{"formula": "reactant complex of the gas-phase protolysis Rh(cod)Cp + HCOOH → Rh(HCOO)(cod) + CpH", "case": "singlet; cod: 1,5-cyclooctadiene", "xc": "ωB97M-V//ωB97X-D3(BJ)", "remark": "not checked against measurements", "enthalpy relative to the separated reactants at 298 K [kJ/mol]": -33.6}
{"formula": "Ga(C2H5)3···OH pre-reaction complex for gas-phase abstraction leading to Ga(C2H4)(C2H5)2 + H2O", "case": "2S+1 = 2", "xc": "r2SCAN-D4//ωB97X-D3(BJ)", "remark": "not checked against measurements", "enthalpy relative to the separated reactants at 298 K [kJ/mol]": -210.5}
{"formula": "ligand-exchange intermediate for MoO2Br2(g) + AlI3(g) → MoO2BrI(g) + AlBrI2(g)", "case": "singlet spin state, old bonds retained alongside the new", "xc": "r2SCAN-D4//ωB97X-D3(BJ)", "remark": "not checked against measurements", "enthalpy relative to the separated reactants at 298 K [kJ/mol]": -31.0}
{"formula": "reactant adduct in the vapor-phase protolysis step BCl3 + NH3 → BCl2NH2 + HCl", "case": "calculated as a singlet", "xc": "r2SCAN-D4//ωB97X-D3(BJ)", "remark": "not checked against measurements", "enthalpy relative to the separated reactants at 298 K [kJ/mol]": -98.7}
{"formula": "reactant complex of the gas-phase oxidative addition Ir(acac) + HCl → IrH(acac)Cl", "case": "singlet; acac: acetylacetonate", "xc": "PW6B95-D3(BJ)//ωB97X-D3(BJ)", "remark": "not checked against measurements", "enthalpy relative to the separated reactants at 298 K [kJ/mol]": -86.3}
{"formula": "ligand-exchange intermediate for Ir(CH2CHCH2)(CO)3(g) + Si2H6(g) → IrH(CO)3(g) + CH2CHCH2SiH2SiH3(g)", "case": "S = 0, its only reacting bonds being the original Ir–C and the newly formed Ir–H", "xc": "ωB97M-V//ωB97X-D3(BJ)", "remark": "not checked against measurements", "enthalpy relative to the separated reactants at 298 K [kJ/mol]": -52.1}
{"formula": "reactant complex of the gas-phase protolysis Al(N(CH3)2)3 + HCOOH → Al(N(CH3)2)2(HCOO) + HN(CH3)2", "case": "calculated as a singlet", "xc": "ωB97M-V//ωB97X-D3(BJ)", "remark": "not checked against measurements", "enthalpy relative to the separated reactants at 298 K [kJ/mol]": -32.5}
{"formula": "reactant complex of the gas-phase protolysis Ir(acac)(cod) + HCl → Ir(cod)Cl + Hacac", "case": "singlet; Hacac: acetylacetone (enol), acac: acetylacetonate, cod: 1,5-cyclooctadiene", "xc": "r2SCAN-D4//ωB97X-D3(BJ)", "remark": "not checked against measurements", "enthalpy relative to the separated reactants at 298 K [kJ/mol]": -46.0}
{"formula": "reactant complex of the gas-phase reaction Hf(CH3)2Cp2 + Si(OH)(OSiH3)3 → Hf(CH3)Cp2(OH) + Si(CH3)(OSiH3)3", "case": "singlet; second reactant: a molecular model of a lone silanol; surface modeled: silica", "xc": "r2SCAN-D4//ωB97X-D3(BJ)", "remark": "not checked against measurements", "enthalpy relative to the separated reactants at 298 K [kJ/mol]": -28.1}
{"formula": "reactant-complex minimum on the gas-phase potential energy surface for the protolysis TiCl4 + (CH3)3CNH2 → Ti((CH3)3CNH)Cl3 + HCl", "case": "calculated as a singlet", "xc": "r2SCAN-D4//ωB97X-D3(BJ)", "remark": "not checked against measurements", "enthalpy relative to the separated reactants at 298 K [kJ/mol]": -62.5}
{"formula": "product complex of the gas-phase abstraction Mo(PhEt)2 + OH → Mo(cyclo[C(CHCH3)CHCHCHCHCH])(PhEt) + H2O", "case": "doublet; PhEt: ethylbenzene", "xc": "ωB97M-V//ωB97X-D3(BJ)", "remark": "not checked against measurements", "enthalpy relative to the separated reactants at 298 K [kJ/mol]": -151.1}
{"formula": "the product complex of the gas-phase ligand exchange MoO2Br2 + Al(N(CH3)2)3 → MoO2(N(CH3)2)Br + Al(N(CH3)2)2Br", "case": "singlet", "xc": "PW6B95-D3(BJ)//ωB97X-D3(BJ)", "remark": "not checked against measurements", "enthalpy relative to the separated reactants at 298 K [kJ/mol]": -227.0}